Within OFR2, HfZrW2Si4 in Pmmm (remark: doubtful: it includes the strain energy of another functional's geometry) is found to have a formation enthalpy of -0.10 eV/atom.